First-principles data

BCl₃(ads) on bare α-phase Al₂O₃(0001), associative (non-dissociative) adsorption at 0.73 nm⁻² / RPA+rSE@PBEsol//r²SCAN+rVV10 (remark: not checked against measurements; at best metastable, as a reacted form is lower in r2SCAN+rVV10; a bond of the surface opens) / adsorption energy, defined as E(adsorbate/surface) − E(surface) − E(free adsorbate): -1.89 eV